formula  system  method  remark  segregation energy from its most stable site in bulk Ru (negative if bound) [eV]
interstitial F at the (10 -6 -4 1)/(8 -6 -2 -9) asymmetric grain boundary (70°) of hcp Ru  site ranked 2 of 79 by stability with a machine-learned interatomic potential (1 = most stable), 0.99 solute atoms/nm²  RPBE  not checked against measurements  -2.59